| compound | space group | theory | enthalpy of formation [eV/atom] |
|---|---|---|---|
| Ag3Cu3Sn2 | Pm | GGA-PBEsol | 0.05 |